DFT results

compound & system & functional & initial-state Bader charge of Ge (no core hole) [e] & Bader atomic charge q(Ge) in the core-hole final state, hole charge counted [e] \\
\hline
bare Ge(100) slab with p(2×2) dimer buckling & surface Ge atom (bonded to 3 Ge, and to N of the adsorbate; 0.6 Å below the adsorbate-free surface's top heavy atom) beside intact adsorbed HNMe2, coverage 0.78 per nm² & r²SCAN on r²SCAN+rVV10 geometries & 0.26 & 0.06 \\